Calculated properties

When HgAsO3 in P-31m, trigonal (gap: HSE06, wavelength: 589, thickness: 500) is calculated with r2SCAN with spin-orbit coupling, by independent particles and with the shift to HSE06's gap, where absorption reaches 1 per μm (remark: by direct transitions alone, 0.34 eV above the indirect gap), the photon energy at α = 1 × 10⁴ cm⁻¹ including spin-orbit coupling (SOC) is 2.88 eV.
We ran r2SCAN with spin-orbit coupling, by independent particles and with the shift to HSE06's gap, where absorption reaches 1 per μm on LiBi(CO3)2 in R-3, rhombohedral (gap: HSE06, wavelength: 589, thickness: 500) (remark: by direct transitions alone, 0.09 eV above the indirect gap) and found that its photon energy at α = 1 × 10⁴ cm⁻¹ including spin-orbit coupling (SOC) is 4.43 eV.
When NaAgAs2S4 in P1, triclinic (gap: HSE06, wavelength: 589, thickness: 500) is calculated with PBE with spin-orbit coupling, by independent particles and with the shift to HSE06's gap, where absorption reaches 1 per μm (remark: by direct transitions alone, 0.10 eV above the indirect gap), the photon energy at α = 1 × 10⁴ cm⁻¹ including spin-orbit coupling (SOC) is 1.95 eV.
We ran r2SCAN with spin-orbit coupling, by independent particles and with the shift to HSE06's gap, where absorption reaches 1 per μm on Li11Ta3O9F4 in Cm, monoclinic (gap: HSE06, wavelength: 589, thickness: 500) and found that its photon energy at α = 1 × 10⁴ cm⁻¹ including spin-orbit coupling (SOC) is 2.88 eV.
When RbH2IBr2 in Cm, monoclinic (gap: HSE06, wavelength: 589, thickness: 500) is calculated with PBE with spin-orbit coupling, by independent particles and with the shift to HSE06's gap, where absorption reaches 1 per μm, the photon energy at α = 1 × 10⁴ cm⁻¹ including spin-orbit coupling (SOC) is 5.35 eV.
When cesium dibromochloride in Pmc21, orthorhombic (gap: HSE06, wavelength: 589, thickness: 500) is calculated with r2SCAN with spin-orbit coupling, by independent particles and with the shift to HSE06's gap, where absorption reaches 1 per μm, the photon energy at α = 1 × 10⁴ cm⁻¹ including spin-orbit coupling (SOC) is 3.29 eV.
When Ba7Be2O6Te3 in R-3m, rhombohedral (gap: HSE06, wavelength: 589, thickness: 500) is calculated with r2SCAN with spin-orbit coupling, by independent particles and with the shift to HSE06's gap, where absorption reaches 1 per μm (remark: by direct transitions alone, 0.18 eV above the indirect gap), the photon energy at α = 1 × 10⁴ cm⁻¹ including spin-orbit coupling (SOC) is 3.37 eV.